Calculated properties

Task: estimate the HSE06 + spin-orbit coupling result for holes in β-BBO (remark: The holes are so heavy that they may hop rather than move in bands, which the calculation assumes).
Answer: Seebeck coefficient at 900 K and a carrier concentration of 1e+18 cm⁻³ 784 μV/K, Seebeck coefficient at 900 K and a carrier concentration of 1e+19 cm⁻³ 586 μV/K, Seebeck coefficient at 900 K and a carrier concentration of 1e+20 cm⁻³ 387 μV/K and Seebeck coefficient at 900 K and a carrier concentration of 1e+21 cm⁻³ 186 μV/K

Task: estimate the r²SCAN result for the copper gold gallium oxide CuAuGa$_2$O$_4$ [P-6m2, No. 187].
Answer: rms vibrational amplitude of copper along a single axis at T = 0 K 0.047 Å, rms vibrational amplitude of gold along a single axis at T = 0 K 0.031 Å, rms vibrational amplitude of gallium along a single axis at T = 0 K 0.036 Å and rms vibrational amplitude of oxygen along a single axis at T = 0 K 0.050 Å

Task: estimate the r²SCAN+rVV10 result for alpha-ZnC$_2$O$_4$·2H$_2$O.
Answer: per cent change in a-axis length for a unit-cell volume change of 1 per cent 0.91, Δb/b (%) per 1% ΔV/V 0.03 and percent change in lattice parameter c per 1% change in volume 0.36

Task: estimate the r²SCAN result for the barium scandium oxide Ba$_4$Sc$_3$O$_{10}$ [I4/mmm, No. 139] (remark: has imaginary modes; may be too low, without LO-TO splitting).
Answer: highest phonon frequency ω$_{max}$ 669 cm⁻¹

Q: What does r²SCAN give for BaAuSn3 [I4mm]?
A: The electrical resistivity along the a axis at 300 K is 14 μΩ cm and the resistivity parallel to c at 300 K is 79 μΩ cm.

Task: estimate the HSE result for LiNbWO6 [P-421m].
Answer: clamped-ion dielectric permittivity ε(∞) 4.60, n 2.15, birefringence δ 0.212, sub-bandgap reflectance 0.133 and electronic polarizability α$_e$ 13.3 Å³ per formula unit

Task: estimate the r²SCAN result for Li$_2$CdSiS$_4$ [Pmn2$_1$, No. 31] (temp. 600 K).
Answer: size of cubic forces relative to harmonic forces in per cent for classical thermal motion 29, percentage of the inverse lifetime of heat-carrying phonons due to four-phonon collisions 20 and coherence contribution to lattice thermal conductivity in percent 9

Task: estimate the HSE06 + spin-orbit coupling result for negative charge carriers (e⁻) in barium copper antimonide BaCuSb [P6$_3$/mmc, No. 194].
Answer: Seebeck coefficient at 900 K and a carrier concentration of 1e+18 cm⁻³ 12 μV/K, Seebeck coefficient at 900 K and a carrier concentration of 1e+19 cm⁻³ -5 μV/K, Seebeck coefficient at 900 K and a carrier concentration of 1e+20 cm⁻³ -134 μV/K and Seebeck coefficient at 900 K and a carrier concentration of 1e+21 cm⁻³ -132 μV/K